DFT results

Formula	Space group	Case	Functional	Result	experiment
Mn$_3$Si	No. 221	-	SevenNet-0 (machine-learned potential)	formation energy -0.26 eV per atom	Mn3Si (Fm-3m): formation enthalpy = -114 kJ/mol (298 K)
Al$_2$CuAgSe$_4$	No. 82	at a pressure of 4 GPa	hybrid DFT (HSE06)	theoretical smallest direct gap 2.450 eV	-
Zn$_2$Cd$_3$MgSe$_6$	No. 156	+2.4% equibiaxial strain in (11$\bar{2}$0)	PET-OMat-S (machine-learned potential)	volume 28.0 Å³ per atom	-
PdRhHf$_4$	No. 123	-	DFT (r2SCAN)	volume 18.9 Å³ per atom	-